DFT results

| Compound | Space group | Case | Theory | Remark | Result |
|---|---|---|---|---|---|
| hexagonal Y2O2S | - | n-type conduction | HSE06 with spin–orbit coupling | - | Seebeck coefficient S at T = 600 K and doping concentration 1e+18 cm⁻³ -596 μV/K; Seebeck coefficient S at T = 600 K and doping concentration 1e+19 cm⁻³ -399 μV/K; Seebeck coefficient S at T = 600 K and doping concentration 1e+20 cm⁻³ -211 μV/K; Seebeck coefficient S at T = 600 K and doping concentration 1e+21 cm⁻³ -80 μV/K |
| CaH4P2O8 | P-1, No. 2 | n-type conduction | r2SCAN with spin–orbit coupling | - | Seebeck coefficient S at T = 600 K and doping concentration 1e+18 cm⁻³ -498 μV/K; Seebeck coefficient S at T = 600 K and doping concentration 1e+19 cm⁻³ -302 μV/K; Seebeck coefficient S at T = 600 K and doping concentration 1e+20 cm⁻³ -127 μV/K |
| 1T-TiS2 | P-3m1, No. 164 | mobile holes (h⁺) | r2SCAN with spin–orbit coupling | The undoped crystal's own electrons and holes change the coefficient by 10 μV/K or more up to 10¹⁹ per cm³ at 300 K, up to 10²⁰ at 600 K and up to 10²⁰ at 900 K, and the second set's often at heavier doping and lower temperature too. Those values hang on the gap, and on giving electrons and holes the same relaxation time. r2SCAN usually makes a gap too narrow. HSE06 gives these bands a gap of 0.57 eV | Seebeck coefficient S at T = 600 K and doping concentration 1e+18 cm⁻³ 71 μV/K; Seebeck coefficient S at T = 600 K and doping concentration 1e+19 cm⁻³ 100 μV/K; Seebeck coefficient S at T = 600 K and doping concentration 1e+20 cm⁻³ 186 μV/K; Seebeck coefficient S at T = 600 K and doping concentration 1e+21 cm⁻³ 81 μV/K |
| SiSe2 | P21/c | electrons | HSE06 with spin–orbit coupling | - | Seebeck coefficient S at T = 600 K and doping concentration 1e+18 cm⁻³ -665 μV/K; Seebeck coefficient S at T = 600 K and doping concentration 1e+19 cm⁻³ -467 μV/K; Seebeck coefficient S at T = 600 K and doping concentration 1e+20 cm⁻³ -272 μV/K; Seebeck coefficient S at T = 600 K and doping concentration 1e+21 cm⁻³ -93 μV/K |
| LiSbO3 | Pnna, No. 52 | n-type conduction | r2SCAN with spin–orbit coupling | - | Seebeck coefficient S at T = 600 K and doping concentration 1e+18 cm⁻³ -478 μV/K; Seebeck coefficient S at T = 600 K and doping concentration 1e+19 cm⁻³ -283 μV/K; Seebeck coefficient S at T = 600 K and doping concentration 1e+20 cm⁻³ -114 μV/K |
| Mg2B2O5 | P-1, No. 2 | mobile holes (h⁺) | r2SCAN with spin–orbit coupling | The holes are so heavy that they may hop rather than move in bands, which the calculation assumes | Seebeck coefficient S at T = 600 K and doping concentration 1e+18 cm⁻³ 792 μV/K; Seebeck coefficient S at T = 600 K and doping concentration 1e+19 cm⁻³ 594 μV/K; Seebeck coefficient S at T = 600 K and doping concentration 1e+20 cm⁻³ 395 μV/K; Seebeck coefficient S at T = 600 K and doping concentration 1e+21 cm⁻³ 195 μV/K |
| CdSnSbAs | I212121 | holes | r2SCAN with spin–orbit coupling | The undoped crystal's own electrons and holes change the coefficient by 10 μV/K or more up to 10¹⁹ per cm³ at 300 K, up to 10¹⁹ at 600 K and up to 10²⁰ at 900 K, and the second set's often at heavier doping and lower temperature too. Those values, of which some even have their sign reversed, hang on the gap, and on giving electrons and holes the same relaxation time. r2SCAN usually makes a gap too narrow. HSE06 gives these bands a gap of 0.01 eV | Seebeck coefficient S at T = 600 K and doping concentration 1e+18 cm⁻³ -57 μV/K; Seebeck coefficient S at T = 600 K and doping concentration 1e+19 cm⁻³ 74 μV/K; Seebeck coefficient S at T = 600 K and doping concentration 1e+20 cm⁻³ 149 μV/K; Seebeck coefficient S at T = 600 K and doping concentration 1e+21 cm⁻³ 66 μV/K |
| NaInSe2 | R-3m, No. 166 | n-type conduction | HSE06 with spin–orbit coupling | - | Seebeck coefficient S at T = 600 K and doping concentration 1e+18 cm⁻³ -554 μV/K; Seebeck coefficient S at T = 600 K and doping concentration 1e+19 cm⁻³ -357 μV/K; Seebeck coefficient S at T = 600 K and doping concentration 1e+20 cm⁻³ -174 μV/K; Seebeck coefficient S at T = 600 K and doping concentration 1e+21 cm⁻³ -53 μV/K |
| A15 Ta3Sb | - | n-type conduction | HSE06 with spin–orbit coupling | - | Seebeck coefficient S at T = 600 K and doping concentration 1e+18 cm⁻³ 5 μV/K; Seebeck coefficient S at T = 600 K and doping concentration 1e+19 cm⁻³ 5 μV/K; Seebeck coefficient S at T = 600 K and doping concentration 1e+20 cm⁻³ 0 μV/K; Seebeck coefficient S at T = 600 K and doping concentration 1e+21 cm⁻³ -34 μV/K |
| La2MgSnO6 | R-3, No. 148 | n-type conduction | r2SCAN with spin–orbit coupling | - | Seebeck coefficient S at T = 600 K and doping concentration 1e+18 cm⁻³ -782 μV/K; Seebeck coefficient S at T = 600 K and doping concentration 1e+19 cm⁻³ -584 μV/K; Seebeck coefficient S at T = 600 K and doping concentration 1e+20 cm⁻³ -388 μV/K; Seebeck coefficient S at T = 600 K and doping concentration 1e+21 cm⁻³ -210 μV/K |
| Cu2CdGeSe3S | Cm, No. 8 | n-type conduction | HSE06 with spin–orbit coupling | - | Seebeck coefficient S at T = 600 K and doping concentration 1e+18 cm⁻³ -318 μV/K; Seebeck coefficient S at T = 600 K and doping concentration 1e+19 cm⁻³ -144 μV/K; Seebeck coefficient S at T = 600 K and doping concentration 1e+20 cm⁻³ -65 μV/K |
| KY2CuS4 | Cmcm | electrons | r2SCAN with spin–orbit coupling | - | Seebeck coefficient S at T = 600 K and doping concentration 1e+18 cm⁻³ -582 μV/K; Seebeck coefficient S at T = 600 K and doping concentration 1e+19 cm⁻³ -385 μV/K; Seebeck coefficient S at T = 600 K and doping concentration 1e+20 cm⁻³ -196 μV/K; Seebeck coefficient S at T = 600 K and doping concentration 1e+21 cm⁻³ -50 μV/K |
| La3SbO7 | Cmcm, No. 63 | n-type conduction | HSE06 with spin–orbit coupling | - | Seebeck coefficient S at T = 600 K and doping concentration 1e+18 cm⁻³ -519 μV/K; Seebeck coefficient S at T = 600 K and doping concentration 1e+19 cm⁻³ -323 μV/K; Seebeck coefficient S at T = 600 K and doping concentration 1e+20 cm⁻³ -144 μV/K; Seebeck coefficient S at T = 600 K and doping concentration 1e+21 cm⁻³ -39 μV/K |
| AsTeSe | C2/m, No. 12 | mobile holes (h⁺) | r2SCAN with spin–orbit coupling | The undoped crystal's own electrons and holes change the coefficient by 10 μV/K or more up to 10¹⁹ per cm³ at 600 K and up to 10¹⁹ at 900 K, and the second set's often at heavier doping and lower temperature too. Those values hang on the gap, and on giving electrons and holes the same relaxation time. r2SCAN usually makes a gap too narrow. HSE06 gives these bands a gap of 0.43 eV | Seebeck coefficient S at T = 600 K and doping concentration 1e+18 cm⁻³ 150 μV/K; Seebeck coefficient S at T = 600 K and doping concentration 1e+19 cm⁻³ 285 μV/K; Seebeck coefficient S at T = 600 K and doping concentration 1e+20 cm⁻³ 190 μV/K; Seebeck coefficient S at T = 600 K and doping concentration 1e+21 cm⁻³ 56 μV/K |
| La3MoN5 | I4/mcm | holes | r2SCAN with spin–orbit coupling | The undoped crystal's own electrons and holes change the coefficient by 10 μV/K or more up to 10¹⁹ per cm³ at 900 K, and the second set's often at heavier doping and lower temperature too. Those values hang on the gap, and on giving electrons and holes the same relaxation time. r2SCAN usually makes a gap too narrow. HSE06 gives these bands a gap of 1.48 eV | Seebeck coefficient S at T = 600 K and doping concentration 1e+18 cm⁻³ 739 μV/K; Seebeck coefficient S at T = 600 K and doping concentration 1e+19 cm⁻³ 542 μV/K; Seebeck coefficient S at T = 600 K and doping concentration 1e+20 cm⁻³ 345 μV/K; Seebeck coefficient S at T = 600 K and doping concentration 1e+21 cm⁻³ 156 μV/K |
| KSb4F13 | I4/m | holes | HSE06 with spin–orbit coupling | The holes are so heavy that they may hop rather than move in bands, which the calculation assumes | Seebeck coefficient S at T = 600 K and doping concentration 1e+18 cm⁻³ 784 μV/K; Seebeck coefficient S at T = 600 K and doping concentration 1e+19 cm⁻³ 586 μV/K; Seebeck coefficient S at T = 600 K and doping concentration 1e+20 cm⁻³ 388 μV/K; Seebeck coefficient S at T = 600 K and doping concentration 1e+21 cm⁻³ 194 μV/K |
| MgZn2TeO6 | C2/c, No. 15 | mobile holes (h⁺) | r2SCAN with spin–orbit coupling | - | Seebeck coefficient S at T = 600 K and doping concentration 1e+18 cm⁻³ 831 μV/K; Seebeck coefficient S at T = 600 K and doping concentration 1e+19 cm⁻³ 632 μV/K; Seebeck coefficient S at T = 600 K and doping concentration 1e+20 cm⁻³ 434 μV/K; Seebeck coefficient S at T = 600 K and doping concentration 1e+21 cm⁻³ 236 μV/K |
| D022 TaAl3 | I4/mmm, No. 139 | n-type conduction | r2SCAN with spin–orbit coupling | The undoped crystal's own electrons and holes change the coefficient by 10 μV/K or more up to 10²¹ per cm³ at 300 K, up to 10²¹ at 600 K and up to 10²¹ at 900 K, and the second set's often at heavier doping and lower temperature too. Those values hang on the overlap, and on giving electrons and holes the same relaxation time. HSE06 gives these bands no gap | Seebeck coefficient S at T = 600 K and doping concentration 1e+18 cm⁻³ -7 μV/K; Seebeck coefficient S at T = 600 K and doping concentration 1e+19 cm⁻³ -7 μV/K; Seebeck coefficient S at T = 600 K and doping concentration 1e+20 cm⁻³ -12 μV/K; Seebeck coefficient S at T = 600 K and doping concentration 1e+21 cm⁻³ -34 μV/K |
| YBi(AsO4)2 | I-4m2 | electrons | HSE06 with spin–orbit coupling | - | Seebeck coefficient S at T = 600 K and doping concentration 1e+18 cm⁻³ -621 μV/K; Seebeck coefficient S at T = 600 K and doping concentration 1e+19 cm⁻³ -423 μV/K; Seebeck coefficient S at T = 600 K and doping concentration 1e+20 cm⁻³ -231 μV/K; Seebeck coefficient S at T = 600 K and doping concentration 1e+21 cm⁻³ -78 μV/K |
| tungstenite (WS2) | P63/mmc, No. 194 | mobile holes (h⁺) | r2SCAN with spin–orbit coupling | The undoped crystal's own electrons and holes change the coefficient by 10 μV/K or more up to 10¹⁸ per cm³ at 900 K, and the second set's often at heavier doping and lower temperature too. Those values hang on the gap, and on giving electrons and holes the same relaxation time. r2SCAN usually makes a gap too narrow. HSE06 gives these bands a gap of 1.51 eV | Seebeck coefficient S at T = 600 K and doping concentration 1e+18 cm⁻³ 529 μV/K; Seebeck coefficient S at T = 600 K and doping concentration 1e+19 cm⁻³ 332 μV/K; Seebeck coefficient S at T = 600 K and doping concentration 1e+20 cm⁻³ 155 μV/K; Seebeck coefficient S at T = 600 K and doping concentration 1e+21 cm⁻³ 58 μV/K |
| chalcopyrite ZnGeAs2 | - | mobile holes (h⁺) | HSE06 with spin–orbit coupling | - | Seebeck coefficient S at T = 600 K and doping concentration 1e+18 cm⁻³ 530 μV/K; Seebeck coefficient S at T = 600 K and doping concentration 1e+19 cm⁻³ 337 μV/K; Seebeck coefficient S at T = 600 K and doping concentration 1e+20 cm⁻³ 171 μV/K; Seebeck coefficient S at T = 600 K and doping concentration 1e+21 cm⁻³ 70 μV/K |
| BeTe | F-43m | holes | HSE06 with spin–orbit coupling | - | Seebeck coefficient S at T = 600 K and doping concentration 1e+18 cm⁻³ 530 μV/K; Seebeck coefficient S at T = 600 K and doping concentration 1e+19 cm⁻³ 334 μV/K; Seebeck coefficient S at T = 600 K and doping concentration 1e+20 cm⁻³ 156 μV/K; Seebeck coefficient S at T = 600 K and doping concentration 1e+21 cm⁻³ 53 μV/K |
| MgHgTe2 | I-42d, No. 122 | mobile holes (h⁺) | r2SCAN with spin–orbit coupling | - | Seebeck coefficient S at T = 600 K and doping concentration 1e+18 cm⁻³ 590 μV/K; Seebeck coefficient S at T = 600 K and doping concentration 1e+19 cm⁻³ 393 μV/K; Seebeck coefficient S at T = 600 K and doping concentration 1e+20 cm⁻³ 205 μV/K; Seebeck coefficient S at T = 600 K and doping concentration 1e+21 cm⁻³ 74 μV/K |
| Y3In3HfSe8 | R-3m, No. 166 | n-type conduction | HSE06 with spin–orbit coupling | - | Seebeck coefficient S at T = 600 K and doping concentration 1e+18 cm⁻³ -538 μV/K; Seebeck coefficient S at T = 600 K and doping concentration 1e+19 cm⁻³ -364 μV/K; Seebeck coefficient S at T = 600 K and doping concentration 1e+20 cm⁻³ -173 μV/K; Seebeck coefficient S at T = 600 K and doping concentration 1e+21 cm⁻³ -48 μV/K |